First-principles data

At the BEEF-vdW level, W substituting for Nb (3-fold site) in Nb2CuCS2 [P3m1] (1 in 8) (remark: doubtful: it includes the strain energy of another functional's geometry) shows an energy of substitution of 1.80 eV.

According to DFT (r2SCAN), aluminum-site gallium (site 1 of 3) in Ca2MgAu3Al4 [C222] (1 of 12 replaced) has an energy of substitution of 0.24 eV.

At the DFT (PBEsol) level, rhodium-site cobalt in Mg2RhBiO6 [R3] (1 of 4 replaced) shows an energy of substitution of -0.12 eV.

According to rVV10, Cl substituting for P in Nb4InC2P [P-6m2] (1 in 4) has an energy of substitution of 1.07 eV.

According to hybrid DFT (HSE06), silver-site nickel in BaAgSb [P63/mmc] (1 of 8 replaced) (remark: doubtful: it includes the strain energy of another functional's geometry) has an energy of substitution of 0.87 eV.

According to hybrid DFT (HSE06), magnesium-site bismuth in Mg2Pb3S5 [C2/m] (1 of 6 replaced) (remark: doubtful: it includes the strain energy of another functional's geometry) has an energy of substitution of 2.99 eV.

According to vdW-DF2, cobalt-site rhodium in NbCoB2 [Pnma] (1 of 8 replaced) (remark: doubtful: it includes the strain energy of another functional's geometry) has an energy of substitution of 0.73 eV.

According to mBEEF, tellurium-site bismuth (site 2 of 3) in Pb6SSe2Te3 [P1] (1 of 6 replaced) (remark: doubtful: it includes the strain energy of another functional's geometry) has an energy of substitution of 1.54 eV.

At the DFT (r2SCAN) level, niobium-site hafnium (14-fold site) in Nb3GaC [Cmcm] (1 of 18 replaced) shows an energy of substitution of -0.27 eV.

According to DFT (PBEsol), chromium-site antimony in L12 CrPt3 (1 of 8 replaced) (remark: doubtful) has an energy of substitution of 0.54 eV.

At the DFT (PBEsol) level, cobalt-site copper in Mn7Co [Fm-3m] (1 of 4 replaced) shows an energy of substitution of 0.92 eV.

At the PET-OMat-S (machine-learned potential) level, tellurium-site tin in zinc blende BeTe (1 of 27 replaced) shows an energy of substitution of 3.29 eV.

At the hybrid DFT (HSE06) level, silicon-site aluminum in AuAg2SiSe4 [I-42m] (1 of 4 replaced) shows an energy of substitution of -0.39 eV.

At the optB86b-vdW level, a tin substitutional (14-fold site) in beta-W (1 of 32 replaced) (remark: doubtful: it includes the strain energy of another functional's geometry) shows an energy of substitution of 1.77 eV.

According to DFT (PBEsol), aluminum-site silicon in CuAlI4 [I-4] (1 of 5 replaced) has an energy of substitution of 2.41 eV.

At the DFT (PBEsol) level, aluminum-site zinc in BeAl2SiN4 [I-42m] (1 of 16 replaced) shows an energy of substitution of 4.45 eV.